Calculated properties

| Crystal | System | Functional | Remark | Log10 of the rate of crossing the barrier in s⁻¹ (from the gas at 1 Torr, per free site, 400 °C) | Log10 of the rate of crossing the barrier in s⁻¹ (from the gas at 1 Torr, per free site, 600 °C) | Log10 of the rate of crossing the barrier in s⁻¹ (from the gas at 1 Torr, per free site, 800 °C) | Log10 of the rate of crossing the barrier in s⁻¹ (from the gas at 1 Torr, per free site, 1000 °C) |
|---|---|---|---|---|---|---|---|
| Si(001)-(2×1):Cl | reaction PH3(g) + Cl* → PH2* + HCl(g) (exchange with a surface group; the two bonds swap partners) at a surface Si atom, 2.36 nm² cell | transition-state theory on rev-vdW-DF2//r2SCAN+rVV10 | not checked against measurements | -3.8 | -2.4 | -1.4 | -0.7 |